Compound; Symmetry; Case; Functional; Remark; Result
cubic BSb; -; neutral missing Sb atom (V_Sb), 32 atoms per supercell; DFT (PBEsol); -; "net spin moment of the cell 0.993 μB; largest spin moment on one atom 0.094 μB"
GaAl3PAs3; Pm; neutral missing As atom (V_As) (next to 3 Al and 1 Ga), 32 atoms per supercell; DFT-LDA; -; "calculated widest gap near the Fermi level 0.910 eV; calculated gap between filled and empty levels 0.000 eV"
In2SeS; R3m; -; DFT-LDA; doubtful: the gap is so narrow that the bands may be inverted; mean electron mass 0.06 electron masses
L10 NiCu; P4/mmm; (110) surface, 3.5 Å film; DFT (PBEsol); doubtful; density of states within about 0.2 eV of the Fermi level 1.839 states/eV per atom
V2CN; P4/mmm; -; r2SCAN meta-GGA; -; "lattice constant a 2.912 Å; lattice constant c 4.140 Å"
NbMo; Cmmm; -; DFT (PBEsol); -; "lattice constant a 3.194 Å; lattice constant b 4.544 Å; lattice constant c 4.478 Å; density 9.648 g/cm³; mean distance to the nearest neighbour 2.750 Å; shortest distance between two atoms 2.750 Å"
TiZrCN; R3m; neutral missing Ti atom (V_Ti), 28 atoms per supercell; AM05; -; density of states within about 0.4 eV of the Fermi level 0.219 states/eV per atom
zinc-blende AlP; F-43m; (110) surface, 9.7 Å film; MS2; -; ionization potential 6.03 eV
PdNi2; P-3m1; -; r2SCAN meta-GGA; -; "density of states within about 0.2 eV of the Fermi level 1.195 states/eV per atom; mean Fermi velocity 3.144 10⁵ m/s; spin polarisation near the Fermi level -73.95 %; largest spin moment on one atom 0.925 μB"
(10-10) TaAl surface; R-3m; 4.2 Å slab; DFT (PBE); -; work function 4.04 eV
(010) TiPdSi2 surface; P21/m; 7.0 Å slab; DFT (PBEsol); -; density of states within about 0.2 eV of the Fermi level 0.594 states/eV per atom
BaSr3S4; Pm-3m; -; HSE06 hybrid DFT; doubtful: it includes the strain energy of another functional's geometry; energy of mixing from SrS and BaS in the Fm-3m structure 32.26 meV/atom
Ti3Co3Si2Ge; P-6; -; DFT (PBEsol); -; density of states within about 0.4 eV of the Fermi level 0.740 states/eV per atom
HfSnSiGeO8; I-4m2; neutral O vacancy (3-fold site), 24-atom cell, from the pure elements; r2SCAN meta-GGA; -; defect formation energy 3.82 eV
(001) NiB surface; Cmcm; 10.4 Å slab; DFT-LDA; doubtful: it includes the strain energy of another functional's geometry; surface energy 3.00 J/m²
TiN; I4/mmm; at a (001) biaxial strain of +3.6%; rSCAN; -; density of states within about 0.4 eV of the Fermi level 0.456 states/eV per atom
KLaHf2O6; I-42m; -; DFT (PBEsol); -; "lattice constant a 5.688 Å; lattice constant c 8.323 Å"
HfTa2C3; P-3m1; neutral Ta vacancy (site 2 of 3), 48-atom cell, from the pure elements; PET-OMat-S (machine-learned potential); -; defect formation energy 4.07 eV
HfZrGe2O8; P2; -; SevenNet-0 (machine-learned potential); -; energy of formation -2.49 eV per atom
stannite Cu2CdGeSe4; -; As dopant on a Se site (As_Se), with 6.25% arsenic; PBE+D3; -; calculated gap between filled and empty levels 0.000 eV
ordered Mg0.5Zn0.5O; P3m1; neutral Mg-on-Zn antisite defect (Mg_Zn), 36 atoms per supercell, pure elements as reference; DFT (PBEsol); -; defect formation energy -2.40 eV
Al4AsPSb2; Pm; -; mBJ; -; calculated band gap 1.07 eV
(001) ordered Hf0.5Ti0.5O2 surface; P2/c; 5.1 Å slab; r2SCAN meta-GGA; -; electron affinity 2.98 eV
Si3C; Imm2; -; WC; -; density of states within about 0.4 eV of the Fermi level 0.140 states/eV per atom